La3ZnIn3 (C2/m) by r2SCAN meta-GGA -> dNN(Zn–In) 2.76 Å, dNN(In–In) 2.93 Å, dNN(La–In) 3.34 Å
AgTl2LiSe4 (I-4, no. 82) by r2SCAN+rVV10 -> dNN(Li–Se) 2.53 Å, dNN(Ag–Se) 2.62 Å, dNN(Tl–Se) 2.67 Å